DFT results

HLE17 run on tetragonal Na2 O4 P1 Tl1 [I-42m], (1 0 0) surface, 14.1 Å film finished: computed band-gap energy = 3.4 eV
r²SCAN+D4 run on cubic B3 Ca1 N6 Sr4 [Im-3m], phosphorus substitutional on nitrogen (PN), 1 in 12 (remark: doubtful: it includes the strain energy of another functional's geometry) finished: ΔE_sub = 1.9 eV
mTASK run on Zn3Se2Te [C222], neutral H interstitial, 24-atom cell finished: computed largest energy gap near the Fermi level = 2.520 eV, computed energy of the lowest unoccupied state relative to the highest occupied state = 0.000 eV
DFT (r2SCAN) run on tetragonal Hf1 Ni8 [I4/mmm], (1 0 0) surface, 7.6 Å film finished: N(E) within ~0.2 eV of E_F = 1.081 states/eV per atom, DOS spin polarization near E_F = -60.26 %, maximum site-projected spin moment = 0.892 Bohr magnetons
DFT-PBEsol run on orthorhombic Ba1 O3 Sn2 [Pnna], neutral vacancy on the barium sublattice (VBa), 24-atom cell, from the pure elements finished: E_f = 6.4 eV
DFT (r2SCAN) run on orthorhombic Al6 Co1 Rh2 Ru3 [Immm], neutral vacancy on the rhodium sublattice (VRh), 24-atom cell finished: average outward movement of the atoms coordinating the defect site = -0.010 angstrom, largest displacement of a host atom = 0.019 angstrom
DFT-PBEsol run on monoclinic Cd1 S5 Se1 Zn5 [Cm], neutral vacancy on the zinc sublattice (VZn) (site 4 of 5), 36-atom cell, from the pure elements finished: E_f = 4.0 eV
AM05 run on VIr3 [Pm-3m], As substituting for Ir, 16.7% As finished: N(E) within ~0.4 eV of E_F = 0.878 states/eV per atom, DOS spin polarization near E_F = 27.35 %, net spin magnetic moment per cell = 1.136 Bohr magnetons, maximum site-projected spin moment = 0.545 Bohr magnetons
r²SCAN+D3(BJ)-ATM run on tetragonal Cd4 S5 Sn1 [I4/mmm], neutral vacancy on the sulfur sublattice (VS) (next to 2 Cd and 4 Sn), 50-atom cell, from the pure elements finished: E_f = 1.7 eV
HISS run on tetragonal Ga1 Mg4 Sn1 [P4/mmm], (1 0 1) surface, 3.8 Å film (remark: doubtful: it includes the strain energy of another functional's geometry) finished: γ_surf = 0.6 J/m^2
RS-DDH run on TiN3Cl3 [P-1], I substituting for Cl (site 2 of 3), 1 in 12 finished: computed largest energy gap near the Fermi level = 3.725 eV, computed energy of the lowest unoccupied state relative to the highest occupied state = 3.725 eV
HSEsol run on FeCo2B, (010) film, about 10 Å thick finished: net magnetization = 1.5 Bohr magnetons per atom
DFT-PBEsol run on rhombohedral C3 Nb1 Ta1 Ti2 [R3m], (11-20) surface, 6.2 Å film finished: work function φ = 3.6 eV
DFT (r2SCAN) run on hexagonal Co1 Ge1 W1 [P-62m], (10-10) surface, 15.6 Å film finished: work function φ = 4.4 eV
DFT (LDA) run on monoclinic ordered HfSe0.5Te1.5 [Pm], two-dimensional (2D) nanosheet, 2 layers finished: N(E) within ~0.2 eV of E_F = 0.179 states/eV per atom
HLE16 run on CuAgCdSiTe4 [C2] finished: computed band-gap energy = 1.0 eV
EAM (force field) run on orthorhombic Au3 Cu2 [Fmmm] finished: Hill-averaged shear modulus G_H = 34.73 GPa, VRH Young's modulus = 96.01 GPa, C11 = 198.3 GPa, C12 = 103.5 GPa, C13 = 126.7 GPa, C33 = 135.8 GPa
DFT (r2SCAN) run on Fe2ZrO5 [Cmcm], neutral Zr-on-Fe antisite, 48-atom cell (remark: doubtful: the moment doesn't fit the electron count, so bands are partly filled on this k-mesh) finished: net spin magnetic moment per cell = 4.316 Bohr magnetons, maximum site-projected spin moment = 3.955 Bohr magnetons
DFT (r2SCAN) run on monoclinic Fe1 Nb1 Ta4 [C2/m] finished: N(E) within ~0.4 eV of E_F = 0.885 states/eV per atom, DOS spin polarization near E_F = -3.90 %, Hill-averaged shear modulus G_H = 64.52 GPa, VRH Young's modulus = 173.8 GPa, maximum site-projected spin moment = 1.625 Bohr magnetons, E_mix (ref. Ta5Fe and Nb5Fe, both C2/m) = -16.70 meV per atom
DFT (LDA) run on trigonal Al3 As3 Ga1 P1 [P3m1], neutral antisite phosphorus on the gallium sublattice (PGa), 32-atom cell, from the pure elements (remark: doubtful: it includes the strain energy of another functional's geometry) finished: E_f = 2.2 eV
DFT-PBEsol run on LaSnSbO6 [P-31m] finished: E_form = -2.2 eV atom⁻¹
HSE12 run on MgRuAs [P-62m], (10-10) surface, 17.3 Å film finished: N(E) within ~0.2 eV of E_F = 0.286 states/eV per atom
PBEsol+DMFT run on orthorhombic Au1 La2 Ni2 [Cmmm] finished: maximum dynamically screened moment of a d shell in the paramagnetic state = 0.086 Bohr magnetons, largest equal-time local magnetic moment of any d shell = 1.001 Bohr magnetons
DFT-PBEsol run on Mg2Ni3In [P63/mmc], neutral In vacancy, 36-atom cell, from the pure elements finished: E_f = 2.1 eV
hybrid DFT (HSE06) run on beta-PbO [Pbcm], iridium substitutional on lead (IrPb), 1 in 16 finished: computed largest energy gap near the Fermi level = 1.671 eV, computed energy of the lowest unoccupied state relative to the highest occupied state = 1.671 eV, net spin magnetic moment per cell = 1 Bohr magnetons, maximum site-projected spin moment = 0.579 Bohr magnetons [measured: undoped PbO (β-PbO massicot, orthorhombic, Pbcm): band gap = 2.7 eV]
DFT-PBEsol run on trigonal Al3 N6 Sc2 Y1 [P-3m1], sulfur substitutional on nitrogen (SN) (next to 6 Al), 1 in 24 (remark: doubtful) finished: ΔE_sub = 0.9 eV
DFT-PBEsol run on hexagonal Fe1 Mn5 [P-6m2] finished: N(E) within ~0.4 eV of E_F = 1.096 states/eV per atom, mixing energy relative to Fe and Mn in the P6/mmm structure = -21.37 meV per atom
r²SCAN+D3(BJ)-ATM run on In3Ga2P2As3 [Cm], (010) surface, 4.1 Å film finished: E_vac − E_CBM = 3.5 eV
DFT-PBEsol run on Mg2 Pd4 Sc3, (0001) surface slab, about 9 Å thick (on the ordered crystal's own axes), with Y for the outermost Sc finished: N(E) within ~0.2 eV of E_F = 0.711 states/eV per atom
PET-OMat-S (machine-learned potential) run on tetragonal Al4 Ir5 Zn1 [P4/mmm] finished: bulk modulus K = 222 GPa
DFT (LDA) run on tetragonal Ag4 Al1 [I4/m], (1 1 0) surface, 9.0 Å film (remark: doubtful) finished: N(E) within ~0.2 eV of E_F = 0.302 states/eV per atom
PET-OMat-S (machine-learned potential) run on MgPbS2 [R-3m], (11-20) surface, 5.8 Å film finished: γ_surf = 0.6 J/m^2